At the r²SCAN level, Ca2AgNiN2 (Pmmm) shows a computed VBM–CBM gap of 0.00 eV. According to r2SCAN+rVV10, AgK2As (No. 63) has a hole eff. mass (c direction) of 2.4 m₀, a hole effective mass along the b axis of 2.6 m₀ and a mh* along a of 4.0 m₀. At the r²SCAN level, PtNiFe2N (No. 123) shows a saturation magnetization of 1.38 T and a spin polarization at the Fermi level of -64 %. At the r2SCAN+rVV10 shifted to the HSE06 gap level, ReCl3 (No. 166) shows a n⊥c (λ = 589 nm) of 0.94 and a refractive index nc at 589 nm of 2.47. At the r²SCAN level, PuSr2K2O6 (No. 12) shows a dNN(Pu–O) of 2.05 Å, a dNN(Sr–O) of 2.48 Å and a dNN(K–O) of 2.75 Å. At the r²SCAN level, Pt6FeY (No. 123) shows a ρλ product along the least favorable axis of 16.5 ×10⁻¹⁶ Ω m² and a spin polarization of the current of 5 %. At the r2SCAN+rVV10 level, BaLuCuSe3 (Cmcm) shows a mean Bader atomic volume of barium of 26.2 Å³, a mean Bader atomic volume of lutetium of 14.2 Å³, a mean Bader atomic volume of copper of 14.2 Å³ and a mean Bader atomic volume of selenium of 31.2 Å³. At the r²SCAN level, CoLa4Sb (No. 11) shows a N(EF) with SOC of 0.66 per eV per atom. According to r2SCAN+rVV10, Ga2CuAgTe2Se2 (No. 5) has a second-order elastic constant C46 of 0.2 GPa. According to r²SCAN, Sn4Sr (No. 74) has a N(EF) with SOC of 0.44 per eV per atom. According to r²SCAN, AuNiBa2 (No. 38) has a principal EFG component Vzz at the Ni site of 2.99 ×10²¹ V/m², an EFG asymmetry (Ni) of 0.46, a Ni quadrupolar coupling constant CQ (absolute value) of 11.7 MHz and a maximum nickel nuclear quadrupole resonance (NQR) frequency of 6.06 MHz. According to r²SCAN, AlFe2Ge (No. 123) has a C_abs/V of a small sphere in water (400–700 nm) of 15 μm²/μm³ and a C_abs/V of a small sphere in water (700–1350 nm) of 6.2 μm²/μm³. According to r²SCAN, SnPd7As2 (No. 139) has a density of states at the Fermi level of 0.53 per eV per atom. According to r²SCAN, ScNi2In2 (P4/nmm) has a CIELAB lightness of 79, a CIELAB a* (+ red, − green) of 1, a b* (CIELAB color) of 3 and a CIELAB chroma of 3. At the HSE06 level, NpLiCl6 (No. 12) shows a computed VBM–CBM gap of 2.48 eV. According to r2SCAN+rVV10, CaK2RbI5 (No. 71) has a dNN(Ca–I) of 2.93 Å, a dNN(K–I) of 3.44 Å and a dNN(Rb–I) of 4.23 Å.